{"formula": "orthorhombic Hf3Ni4Ge4", "sg": "Immm, No. 71", "case": "neutral germanium vacancy (V_Ge), Wyck. 4h, x/a = 0, y/b = 0.2, z/c = 0.5, Ge-rich chemical potentials", "xc": "DFT-r2SCAN", "remark": "ends as Ni on Ge's site, 4.5 Å from a vacancy of Ni", "Δμ_tot [Bohr magnetons]": 0.0}
{"formula": "baddeleyite-type titanium dioxide", "sg": "P21/c, No. 14", "case": "fluorine incorporated on the oxygen sublattice (F_O), Wyck. 4e, frac. coords [0.44, 0.18, 0.65]", "xc": "DD-RSH-CAM", "remark": "further charges may be stable", "E_c − ε(1+/0) [eV]": 0.98}
{"formula": "pseudobrookite-type aluminum titanate", "case": "cobalt incorporated on the titanium sublattice (Co_Ti), at the allowed chemical potentials that minimize its formation energy", "xc": "r2SCAN with HSE06 band edges", "formation energy at the VBM for charge state +3 [eV]": -0.39}
{"formula": "tetragonal LaIrPF", "sg": "P4/nmm, No. 129", "case": "193Ir Mössbauer spectrum", "xc": "DFT-r2SCAN", "nuclear quadrupole splitting of Ir [mm/s]": -1.60, "electric field gradient V_zz at Ir [×10²¹ V/m²]": -10.4, "Ir-site field-gradient asymmetry parameter": 0.00}
{"formula": "orthorhombic Ba2Au2Bi", "sg": "Immm, No. 71", "case": "197Au Mössbauer spectrum", "xc": "r2SCAN+rVV10", "nuclear quadrupole splitting of Au [mm/s]": 4.02, "electric field gradient V_zz at Au [×10²¹ V/m²]": 37.2, "Au-site field-gradient asymmetry parameter": 0.35}
{"formula": "BaNpSe3", "sg": "Pnma", "xc": "r2SCAN+rVV10", "average volume of barium atoms by Bader partitioning [Å^3]": 27.0, "average volume of neptunium atoms by Bader partitioning [Å^3]": 20.4, "average volume of selenium atoms by Bader partitioning [Å^3]": 33.7}
{"formula": "alpha-Mg2V2O7", "sg": "P21/c", "case": "Mg on V's site, site 4e at 0.36 0.74 0.03, in the growth that favours it most", "xc": "r2SCAN with HSE06 band edges", "formation energy for E_F in the middle of the band gap [eV]": 4.45}
{"formula": "ZrCoIrAl", "sg": "F-43m", "case": "193Ir Mössbauer spectrum", "xc": "DFT-r2SCAN", "nuclear quadrupole splitting of Ir [mm/s]": -0.13, "electric field gradient V_zz at Ir [×10²¹ V/m²]": -0.86, "Ir-site field-gradient asymmetry parameter": 0.00}